[r²SCAN] fcc cobalt: Debye characteristic temperature from elastic data = 516.2 K; vs measured: Debye temperature 410 K (cubic)